DFT results

Within DFT-PBEsol, Sr2TaNbO7 [Amm2] (remark: doubtful: the cell and its end members may not have kept one structure) is found to have an energy of mixing from Sr2Ta2O7 and Sr2Nb2O7 in the Cmcm structure of 0.176 meV/atom. Sr4TaNb3O14 [Amm2] was studied in DFT-r2SCAN (remark: doubtful: the cell and its end members may not have kept one structure), where its energy of mixing from Sr2Ta2O7 and Sr2Nb2O7 in the Cmcm structure equals -1.015 meV/atom. orthorhombic NbO14Sr4Ta3 [Amm2] was studied in SevenNet-l3i5 (machine-learned potential) (remark: doubtful: the cell and its end members may not have kept one structure), where its energy of mixing from Sr2Ta2O7 and Sr2Nb2O7 in the Cmcm structure equals -1.017 meV/atom.